Computed values

InAl3B2N6 (#156)
functional: GW (G0W0@PBE)
calculated lowest direct bandgap: 1.977 eV

InGaAl2Sb4 (#25)
functional: DFT-PBE
calculated lowest direct bandgap: 0.564 eV